Calculations on Ca2InSbO6 (space group C2/m) (+1.6% biaxial strain in the (100) plane, other dimensions held) with PBEsol yield a mean electronic dielectric constant ε_∞ of 4.434 and a directionally averaged long-wavelength refractive index of 2.106.
Calculations on Ba2Sb2O5 (space group No. 14) with HSE06 yield an electron effective mass m* of 0.61 m_0.